First-principles data

compound, symmetry, system, theory, result
Cs2RuCl4F2, No. 139, -, r2SCAN+rVV10, volume 27.1 Å³ per atom
Rb3VCl5, No. 193, -, r2SCAN+rVV10, volume 27.4 Å³ per atom
CoAlF6, No. 225, NM calculation, PBE, density 3.35 g/cm³; cohesive energy 4.47 eV/atom
CoIr2S4, No. 227, -, r2SCAN, largest atomic moment 2.18 μB; magnetisation 0.00 T; lead of parallel spins over the best other order -71 meV per magnetic atom